DFT results

Compound & Space group & Theory & Remark & Result \\
\hline
ordered Ge0.5Si0.5S2 & I-4, no. 82 & GLLB-SC & doubtful & harmonic average of the effective mass of holes over crystal directions 1.333 m₀ \\
Ni2LaBaSb2 & P-3m1, no. 164 & LDA & doubtful: it includes the strain energy of another functional's geometry & enthalpy of formation -0.75 eV atom⁻¹ \\